First-principles data

Cs2WO2F4 in C2/m, (010) surface, 6.1 Å film; r²SCAN+rVV10 (remark: doubtful: it includes the strain energy of another functional's geometry); E_surf 0.3 J m⁻²
Cu2AsCl in P3m1; r²SCAN; density of states within about 0.2 eV of the Fermi energy 0.406 states/eV per atom; average band velocity magnitude at E_F 4.638 10⁵ m/s